With PET-OMAD-S (machine-learned potential), we obtain for Si3CGe2 (space group P3m1) a mean atomic volume of 17.2 Å3/atom.

With hybrid DFT (HSE06), we obtain for a substitutional Zn impurity at the Pt site (ZnPt) in WRhPtNi (space group #119) (1/8 substitution) (remark: doubtful: it includes the strain energy of another functional's geometry) a substitutional energy of 1.05 eV.

Calculations on a nanosheet of ZrTeSe4 (space group #12) (thickness 1 layer) with rVV10 (remark: doubtful) yield a CBM effective mass of 0.20 m0.

With PET-OMAD-S (machine-learned potential), we obtain for AgAl5 (space group #164) a formation energy per atom of -0.03 eV/atom.

Calculations on a substitutional As impurity at the Te site (AsTe) (3-fold site) in Rb2Cu2HfTe4 (space group #12) (8.33% As-doped) with SOGGA yield a near-Fermi-level density of states (DOS, window half-width ≈ 0.4 eV) of 0.194 states/eV per atom.

Calculations on Ga3Al3P2As4 (space group Pmm2) with GFN1-xTB (tight binding) yield a bulk modulus B_0 of 64 GPa.

Calculations on TiIr2Al8 (space group #71) with DFT (PBEsol) yield a near-Fermi-level density of states (DOS, window half-width ≈ 0.4 eV) of 0.348 states/eV per atom.

Calculations on Sn5Ge3Si4 (space group P3m1) with SCAN (remark: doubtful: it includes the strain energy of another functional's geometry) yield a formation energy per atom of 0.17 eV/atom.